Computed values

formula & space group & case & method & remark & result \\
\hline
CH2NH2(a) → CH2NH(a) + H(a) on the Al-terminated (001) face of θ-CuAl2 & - & - & optB88-vdW//rev-vdW-DF2 & not checked against measurements & reaction energy E_rxn, non-interacting separate adsorbates -0.61 eV \\
bare W(110) versus amorphous Si3N4 with 4.3 NH2 and 4.3 NH per nm² & - & initial uptake of MoCl5 after the inhibitor acetylacetone (enol) (100 Pa; a layer with a one-molecule gap in each cell wherever it stays), precursor supplied at 10 Pa & transition-state theory on r2SCAN+rVV10 (no better than guessing on published processes) & this method missed its lab check on sticking probabilities; first steps on ideal surfaces, not a film's selectivity; one patch of a glass that a learned potential made; the slab has a lower form; this approach missed its lab check on selectivity; uptake on Si3N4 may be too high; uptake on W(110) may be too high & log10 of the relative uptake rate on W(110) versus Si3N4 at 250 °C 0.0; log10 of the relative uptake rate on W(110) versus Si3N4 at 400 °C 0.1; log10 of the relative uptake rate on W(110) versus Si3N4 at 550 °C 7.1 \\
WP2 & Cmc21 & - & rev-vdW-DF2 & - & energy of a C2/m polymorph relative to this structure 0.017 eV/atom \\
α-Al2O3 & - & Pb_Al, +1 charge state, 1 × 10²⁰ defects per cm³, excluding phonon scattering by free carriers & r2SCAN + T-matrix and Boltzmann transport & this method missed its lab check on dopants that give free carriers; the defect's scattering is probably a little low & mean defect-induced phonon scattering rate at 2 THz 7.3 ns⁻¹; mean defect-induced phonon scattering rate at 3 THz 290 ns⁻¹; mean defect-induced phonon scattering rate at 4 THz 380 ns⁻¹; mean defect-induced phonon scattering rate at 6 THz 91 ns⁻¹; mean defect-induced phonon scattering rate at 8 THz 110 ns⁻¹; mean defect-induced phonon scattering rate at 12 THz 160 ns⁻¹ \\
gas-phase dissociative electron attachment e⁻ + Sb(OEt)2 → Sb(OEt) + OEt⁻ & - & - & PBE0-D3(BJ)//ωB97X-D3(BJ) & not checked against measurements & thermochemical threshold at 0 K 1.22 eV \\
amorphous In-Ga-Zn oxide (In:Ga:Zn = 3:1:1) & - & O atom (neighbours In at 2.07 Å (which has 4 O), In at 2.13 Å (4 O), In at 2.40 Å (6 O); 2.1 Å from the defect) at an O vacancy (charge +1; the missing O was bonded to 4 In; nearest metals In at 1.9 Å, In at 2.1 Å, In at 2.3 Å, In at 2.8 Å and Zn at 3.8 Å) & HSE06 on r2SCAN geometries & a learned potential made the glass; the structure isn't a minimum in HSE06; this form is never the stable one in HSE06 & s-like net spin within the atom's PAW radius 0.007 electrons; α minus β p-electron population in the atom's PAW sphere 0.071 electrons \\
free-standing (-101) slab of monoclinic (P21/c) HfO2 with 8 cation layers & - & 1 NH3 adsorbed on each surface per 35 Å² cell & one-shot HSE06 on r2SCAN+rVV10 orbitals and geometries & this method missed its lab check; sensitive to the arrangement of H; the k-mesh can miss a band edge & ionization energy (IE) from the bulk VBM to the higher of the two faces' vacuum levels 7.13 eV; ionisation energy from the bulk band edge (face with the lower vacuum level) 6.34 eV \\
clean Co(0001) surface & - & surface Co atom (bonded to 9 Co, and to O of the adsorbate; 0.1 Å above the adsorbate-free surface's top heavy atom; one of 3 alike) beside reacted N2O (split into N2 (on Co) and O (on Co)), surface coverage 1.19 nm⁻² & PBEsol ΔSCF on r2SCAN+rVV10 geometries & its calibration, in a metal, may not carry over; other products may be lower; about the mean of a spin-split line & Fermi-referenced Co 2p3/2 XPS binding energy calibrated to a single measured peak 778.34 eV \\
L12 ScPd3 & Pm-3m & single-crystalline, (111) top surface, in-plane current with I ⟂ [10-1], specularity parameter p = 0 at all surfaces & r2SCAN + a Boltzmann size-effect model & not checked against measurements; its bulk resistivity comes from a calculation that missed its lab check & 295 K resistivity of a 5 nm-thick film 30.7 uOhm cm; 295 K resistivity of a 10 nm-thick film 21.7 uOhm cm; 295 K resistivity of a 20 nm-thick film 16.5 uOhm cm \\
GaN & - & Er_Ga, neutral charge state, defect density 1×10²⁰ cm⁻³ & HSE06 (partly with r2SCAN force constants) + T-matrix and Boltzmann transport & the same calculation in r2SCAN missed its lab check; from a small supercell, whose images affect the defect strongly & in-plane (⊥ c) lattice thermal conductivity at 300 K 102 W/(m·K); lattice thermal conductivity along the c axis at 300 K 96.4 W/(m·K) \\
polar o-phase ZrO2 (Pca2_1) doped with Al on 6.25% of cation sites, with 1.56% of the O sites vacant for charge compensation and a further 1.56% vacant uncompensated & - & no applied stress, random alloy modelled by one Zr30Al2O62 SQS, single-domain, axis convention: 1 the longest axis, 3 parallel to P on the fluorite-referenced branch & HSE06 & not checked against measurements & stiffness tensor element c44 73 GPa; stiffness tensor element c55 51 GPa; stiffness tensor element c66 96 GPa \\
amorphous InGaZnO4 (a-InGaZnO4) & - & O atom (bonded to 1 Ga and 2 Zn; to 1 In, 1 Ga and 2 Zn without the defect; 2.76 Å from the defect) at interstitial H (charge -1; as a hydroxyl; nearest metals Zn at 2.3 Å, Ga at 2.5 Å, Zn at 2.8 Å, Ga at 2.9 Å and Ga at 3.2 Å) & r2SCAN & such values missed their lab check; a learned potential made the glass; it may ionize in a larger cell; metals trap two of the electrons, and in HSE06 such forms are almost never as stable as charge +1; includes a lasting rearrangement of the glass; the sign means little, as η is near 1 & ¹⁷O NMR quadrupolar coupling parameter C_Q 5.60 MHz; asymmetry ηQ of the quadrupole coupling tensor 0.96 \\